Calculated properties

PBE0-D3(BJ) predicts that the gas-phase reaction Cu2(iPr-amd)2 → 2 Cu(iPr-amd) (iPr-amd: N,N'-diisopropylacetamidinate) (remark: not checked against measurements) has a ΔHd at 298 K (dissociation) of 409.5 kJ/mol and an entropy change of the reaction at 298 K and 1 bar of 244 J/(mol K). PBE0-D3(BJ) predicts that the gas-phase reaction [Bi(OH)3]2 → 2 Bi(OH)3 (remark: not checked against measurements) has an enthalpy change of dissociation at 298 K of 83.2 kJ/mol and a ΔrS(298 K, 1 bar) of 188 J/(mol K). ωB97M-V//PBE0-D3(BJ) predicts that the gas-phase reaction [Sc(SiMe3)3]2 → 2 Sc(SiMe3)3 (remark: not checked against measurements) has an enthalpy change of dissociation at 298 K of 347.1 kJ/mol, a ΔG_rxn at 298 K and 1 bar of 257 kJ/mol, a ΔG_rxn at 500 K and 1 bar of 204 kJ/mol and a ΔG_rxn at 700 K and 1 bar of 154 kJ/mol. PBE0-D3(BJ) predicts that the gas-phase reaction [InMe2(SMe)]2 → 2 InMe2(SMe) (remark: not checked against measurements) has an enthalpy change of dissociation at 298 K of 159.8 kJ/mol and a ΔrS(298 K, 1 bar) of 214 J/(mol K). CCSD(T)//PBE0-D3(BJ) predicts that the gas-phase reaction [AlCl2(OtBu)]2 → 2 AlCl2(OtBu) (remark: not checked against measurements) has an enthalpy change of dissociation at 298 K of 311.4 kJ/mol. PBE0-D3(BJ) gives the gas-phase reaction [RhCl(cod)]2 → 2 RhCl(cod) (cod: 1,5-cyclooctadiene) (remark: not checked against measurements) an enthalpy change of dissociation at 298 K of 225.5 kJ/mol and a ΔrS(298 K, 1 bar) of 214 J/(mol K). r²SCAN-D4//PBE0-D3(BJ) gives the gas-phase reaction [Ge(OEt)2]2 → 2 Ge(OEt)2 (remark: not checked against measurements) an enthalpy change of dissociation at 298 K of 104.9 kJ/mol. CCSD(T)//PBE0-D3(BJ) gives the gas-phase reaction [GaMe3]2 → 2 GaMe3 an enthalpy change of dissociation at 298 K of 28.2 kJ/mol. PBE0-D3(BJ) predicts that the gas-phase reaction [Ga(OMe)]2 → 2 Ga(OMe) (remark: not checked against measurements) has an enthalpy change of dissociation at 298 K of 119.9 kJ/mol and a ΔrS(298 K, 1 bar) of 174 J/(mol K). r²SCAN-D4//PBE0-D3(BJ) gives the gas-phase reaction [Cu(NH2)]2 → 2 Cu(NH2) (remark: not checked against measurements) an enthalpy change of dissociation at 298 K of 239.1 kJ/mol. CCSD(T)//PBE0-D3(BJ) gives the gas-phase reaction [HfI4]2 → 2 HfI4 (remark: not checked against measurements) an enthalpy change of dissociation at 298 K of 31.9 kJ/mol. PBE0-D3(BJ) predicts that the gas-phase reaction [AlMe2(OMe)]2 → 2 AlMe2(OMe) (remark: not checked against measurements) has an enthalpy change of dissociation at 298 K of 241.3 kJ/mol and a ΔrS(298 K, 1 bar) of 204 J/(mol K). PBE0-D3(BJ) predicts that the gas-phase reaction [Ti(nPr)4]2 → 2 Ti(nPr)4 (remark: not checked against measurements; the dimer is a loose pair) has an enthalpy change of dissociation at 298 K of 34.5 kJ/mol and a ΔrS(298 K, 1 bar) of 205 J/(mol K). ωB97M-V//PBE0-D3(BJ) gives the gas-phase reaction Al2Cl6 → 2 AlCl3 an enthalpy change of dissociation at 298 K of 129.2 kJ/mol, a ΔG_rxn at 298 K and 1 bar of 79 kJ/mol, a ΔG_rxn at 500 K and 1 bar of 42 kJ/mol and a ΔG_rxn at 700 K and 1 bar of 7 kJ/mol. ωB97M(2)//PBE0-D3(BJ) gives the gas-phase reaction [LaH3]2 → 2 LaH3 (remark: not checked against measurements) an enthalpy change of dissociation at 298 K of 305.7 kJ/mol. r²SCAN-D4//PBE0-D3(BJ) gives the gas-phase reaction [GaH2Et]2 → 2 GaH2Et (remark: not checked against measurements) an enthalpy change of dissociation at 298 K of 117.5 kJ/mol. CCSD(T)//PBE0-D3(BJ) gives the gas-phase reaction [SnEt2]2 → 2 SnEt2 an enthalpy change of dissociation at 298 K of 128.1 kJ/mol. ωB97M-V//PBE0-D3(BJ) predicts that the gas-phase reaction [AlMe2(NEt2)]2 → 2 AlMe2(NEt2) (remark: not checked against measurements) has an enthalpy change of dissociation at 298 K of 236.1 kJ/mol, a ΔG_rxn at 298 K and 1 bar of 159 kJ/mol, a ΔG_rxn at 500 K and 1 bar of 113 kJ/mol and a ΔG_rxn at 700 K and 1 bar of 70 kJ/mol. PBE0-D3(BJ) gives the gas-phase reaction [GaH2(NMe2)]2 → 2 GaH2(NMe2) (remark: not checked against measurements) an enthalpy change of dissociation at 298 K of 183.2 kJ/mol and a ΔrS(298 K, 1 bar) of 190 J/(mol K). CCSD(T)//PBE0-D3(BJ) gives the gas-phase reaction [AlMe2(OAc)]2 → 2 AlMe2(OAc) (remark: not checked against measurements) an enthalpy change of dissociation at 298 K of 118.3 kJ/mol. r²SCAN-D4//PBE0-D3(BJ) predicts that the gas-phase reaction [CdH2]2 → 2 CdH2 (remark: not checked against measurements; the dimer is a loose pair) has an enthalpy change of dissociation at 298 K of 30.2 kJ/mol. ωB97M-V//PBE0-D3(BJ) predicts that the gas-phase reaction [InMe2I]2 → 2 InMe2I has an enthalpy change of dissociation at 298 K of 113.5 kJ/mol, a ΔG_rxn at 298 K and 1 bar of 59 kJ/mol, a ΔG_rxn at 500 K and 1 bar of 19 kJ/mol and a ΔG_rxn at 700 K and 1 bar of -21 kJ/mol. ωB97M(2)//PBE0-D3(BJ) gives the gas-phase reaction [VI4]2 → 2 VI4 (remark: not checked against measurements; a ground state's spin is unsure; the dimer is a loose pair) an enthalpy change of dissociation at 298 K of 24.7 kJ/mol. CCSD(T)//PBE0-D3(BJ) gives the gas-phase reaction [Zn(SMe)2]2 → 2 Zn(SMe)2 (remark: not checked against measurements) an enthalpy change of dissociation at 298 K of 137.7 kJ/mol. PBE0-D3(BJ) predicts that the gas-phase reaction [ZnH(OMe)]2 → 2 ZnH(OMe) (remark: not checked against measurements) has an enthalpy change of dissociation at 298 K of 160.8 kJ/mol and a ΔrS(298 K, 1 bar) of 149 J/(mol K). PBE0-D3(BJ) gives the gas-phase reaction [MoBr4]2 → 2 MoBr4 (remark: not checked against measurements; a ground state's spin is unsure) an enthalpy change of dissociation at 298 K of 47.8 kJ/mol and a ΔrS(298 K, 1 bar) of 171 J/(mol K). r²SCAN-D4//PBE0-D3(BJ) gives the gas-phase reaction [SbBr3]2 → 2 SbBr3 (remark: not checked against measurements; the dimer is a loose pair) an enthalpy change of dissociation at 298 K of 23.1 kJ/mol. r²SCAN-D4//PBE0-D3(BJ) gives the gas-phase reaction [Al(OiPr)3]2 → 2 Al(OiPr)3 (remark: not checked against measurements) an enthalpy change of dissociation at 298 K of 286.1 kJ/mol. PBE0-D3(BJ) gives the gas-phase reaction [GaMe2F]2 → 2 GaMe2F an enthalpy change of dissociation at 298 K of 152.1 kJ/mol and a ΔrS(298 K, 1 bar) of 193 J/(mol K). PBE0-D3(BJ) predicts that the gas-phase reaction [ZnCl(SMe)]2 → 2 ZnCl(SMe) (remark: not checked against measurements) has an enthalpy change of dissociation at 298 K of 135.6 kJ/mol and a ΔrS(298 K, 1 bar) of 179 J/(mol K). r²SCAN-D4//PBE0-D3(BJ) gives the gas-phase reaction [In(OH)3]2 → 2 In(OH)3 (remark: not checked against measurements) an enthalpy change of dissociation at 298 K of 204.4 kJ/mol. r²SCAN-D4//PBE0-D3(BJ) gives the gas-phase reaction Nb3F15 → 3 NbF5 (remark: not checked against measurements) a ΔHd at 298 K (dissociation) of 174.3 kJ/mol.